Simulation summary

HSE06 on r2SCAN+rVV10 geometries gives zinc blende Al0.75Sc0.25N with Mg on 4.17% of the cation sites and Hf on 4.17% of the cation sites (stress-free, one quasi-random Al32Sc12Hf2Mg2N48 cell) (remark: not checked against measurements) a ΔE relative to wurtzite of 119.7 meV per formula unit. r²SCAN gives zinc-blende-type AlN alloyed with Ga and Lu at cation fractions of 12.5% and 12.5%, respectively (stress-free, Al36Ga6Lu6N48 SQS supercell, one configuration) (remark: not checked against measurements) a ΔE relative to wurtzite of 48.9 meV per formula unit. r2SCAN+rVV10 predicts that ZB Zn0.67Mg0.33O containing gallium dopants on 8.33% of cation sites and compensating cation vacancies at a site fraction of 4.17% (stress-free, Zn26Mg16Ga4O48 SQS supercell, one configuration) (remark: not checked against measurements) has a ΔE relative to wurtzite of 36.2 meV per formula unit. HSE06 on r2SCAN+rVV10 geometries predicts that layered hexagonal (held flat) AlN with Li on 4.17% of the cation sites and P on 4.17% of the cation sites (stress-free, one quasi-random Al44Li2P2N48 cell) (remark: not checked against measurements) has a ΔE relative to wurtzite of 219.1 meV per formula unit.